{"formula": "N on O's site in amorphous InGaZnO4", "case": "at an O site originally bonded to Ga at 1.91 Å, In at 2.14 Å, In at 2.26 Å, In at 2.33 Å", "xc": "HSE06 hybrid DFT", "remark": "a learned potential made the glass; not checked against measurements, and a related check on crystals missed; the RPA puts such levels lower in energy; one site in one model", "transition level below conduction band (+1/-1) [eV]": 1.15}
{"formula": "splitting of surface-bound AlCl into adsorbed aluminum and chlorine atoms on Cu(111)", "xc": "r2SCAN+rVV10//rev-vdW-DF2", "remark": "the same calculation in rev-vdW-DF2 missed its lab check", "activation barrier from the adsorbed reactant [eV]": 0.98, "energy of the transition state relative to the gas-phase reactant [eV]": -1.66}
{"formula": "gas-phase dissociation GeMe3(SiH3)⁺ → GeMe3 + SiH3⁺", "xc": "ωB97M-V//ωB97X-D3(BJ)", "remark": "not checked against measurements", "dissociation energy at 0 K [eV]": 2.61}
{"formula": "gas-phase dissociative electron attachment e⁻ + Sb(OMe) → Sb + OCH3⁻", "xc": "ωB97M-V//ωB97X-D3(BJ)", "remark": "not checked against measurements", "thermochemical threshold energy at 0 K [eV]": 1.00}
{"formula": "zinc-blende-type AlN alloyed with La at a cation fraction of 25%", "case": "stress-free, one quasi-random Al36La12N48 cell", "xc": "r2SCAN+rVV10", "remark": "not checked against measurements", "energy relative to the wurtzite phase [meV per formula unit]": -101.0}
{"formula": "non-crystalline In–Ga–Zn oxide with [In]:[Ga]:[Zn] = 1:1:4", "case": "O atom (bonded to 1 Ga and 3 Zn at 1.86 to 2.03 Å), defect-free, quenched sample 3", "xc": "HSE06 on r2SCAN geometries", "remark": "such values missed their lab check; a learned potential made the glass", "quadrupole coupling C_Q of ¹⁷O [MHz]": -2.77}
{"formula": "pristine Mo(110)", "case": "surface Mo atom (bonded to 10 Mo, and to Al of the adsorbate; 0.1 Å below the adsorbate-free surface's top heavy atom) beside intact adsorbed AlCl3, coverage 0.89 per nm²", "xc": "r2SCAN ΔSCF on r2SCAN+rVV10 geometries", "remark": "its lab check passed, but had no case like this; at best metastable, as a reacted form is lower", "core-level Mo 3d5/2 binding energy (from the Fermi level, calibrated to one measured line) [eV]": 227.40, "core-level Mo 3d5/2 binding-energy shift (relative to the substrate's own line) [eV]": -0.49, "initial-state part of the Mo 3d5/2 shift (relative to the substrate's own line) [eV]": -0.46, "final-state (screening) part of the Mo 3d5/2 shift (relative to the substrate's own line) [eV]": -0.03}
{"formula": "amorphous ZrB2", "case": "without spin, neighbours within 0.45 Å of the summed covalent radii", "xc": "r2SCAN meta-GGA", "remark": "a learned potential made the glass", "mean number of B neighbours of B": 3.02, "mean number of Zr neighbours of B": 5.28, "mean number of B neighbours of Zr": 10.57, "mean number of Zr neighbours of Zr": 7.68}